| compound | space group | case | functional | remark | result | measured |
|---|---|---|---|---|---|---|
| α-ThSi2-type lanthanum disilicide | - | - | HSE06 | - | lowest optical-branch frequency at the BZ center (negative for an imaginary mode) 107.3 cm⁻¹ | - |
| WSnS2Se2 | P-6m2 | - | rVV10 | - | V/N 22.2 A^3/atom | - |
| LaGa2Al2 | I4/mmm | - | SCAN | doubtful: it includes the strain energy of another functional's geometry | E_f -0.56 eV atom⁻¹ | - |
| RuSn2 | I4/mcm | under biaxial strain of +1.6% in the (100) plane | HSE06 | without LO-TO splitting | highest phonon wavenumber at q = 0 (without LO–TO splitting) 225 cm⁻¹ | - |
| HfZrZnAg | P4mm | on the lattice of HfZrAuAg | HISS | - | DOS within ~0.2 eV of E_F 0.223 states/eV per atom; average Fermi velocity 7.348 10⁵ m/s | - |
| TiAl3-type Pd3In | I4/mmm | at a pressure of 2.5 GPa | AM05 | - | DOS within ~0.2 eV of E_F 0.429 states/eV per atom; average Fermi velocity 6.131 10⁵ m/s | - |
| Si2Se | Cmcm | at a pressure of 2 GPa | LDA | - | V/N 20.9 A^3/atom | - |
| InGa2N2As | Imm2 | under biaxial strain of +0.75% in the (001) plane | r2SCAN | - | longest As–neighbour distance in the first coordination sphere 2.556 Å; strain along the (001) plane normal -0.969 % | - |
| ordered Ti3Mo0.5W0.5Co2 | I4/mmm | - | optB88-vdW | - | DOS within ~0.4 eV of E_F 0.978 states/eV per atom; energy relative to the composition-weighted average of Ti3WCo2 and Ti3MoCo2 in their P4/mmm forms 1.486 meV per atom | - |
| CrB-type YGe | Cmcm | -2.4% uniaxial strain along [100] | PET-OMat-S (machine-learned potential) | without LO-TO splitting | highest phonon wavenumber at q = 0 (without LO–TO splitting) 208 cm⁻¹ | - |
| tetragonal yttrium niobate | I4_1/a | - | HISS | - | calculated VBM–CBM gap 6.40 eV | YNbO4 (C2/c): optical gap = 4.3 eV (luminescence excitation spectrum) |
| aluminum antimonate (AlSbO4) | I-4 | - | r2SCAN+D4 | - | calculated E_g^dir 3.947 eV | - |